{"compound": "bare (110)-oriented molybdenum surface", "system": "surface Mo atom (bonded to 10 Mo, and to Al of the adsorbate; 0.1 Å below the adsorbate-free surface's top heavy atom; one of 2 alike) beside the adsorbed product of the step AlMe3 → AlMe2* + Me*, 0.89 nm⁻² coverage", "method": "r2SCAN+rVV10", "remark": "the product may have lower forms", "d_min(Mo–Mo) [Å]": 2.61, "upper end of the Mo–Mo bond-length range [Å]": 3.25, "Mo–Al bond length to the adsorbate [Å]": 2.71}